AuCu5Sn6 intermetallic (C2/m, no. 12) by PET-MAD-S 1.6 (machine-learned potential) (remark: without LO-TO splitting) -> top zone-centre optical mode 220 cm^-1
RhIn2 intermetallic (I4/mcm, no. 140) by SCAN+rVV10 -> N(E) within ~0.4 eV of EF 0.463 states/eV per atom
Sr3Al2O6 (strontium aluminum oxide) (I4/mmm, no. 139), under biaxial strain of +2.4% in the (100) plane by rigid-ion Morse (force field) -> energy relative to the unstrained structure 3.806 meV per atom, half-trace of the in-plane stress tensor (compression negative) 1.847 GPa
ScSb3S2Se2Te2 (Cm) by HSE06+D3(BJ) -> calculated smallest direct gap 0.932 eV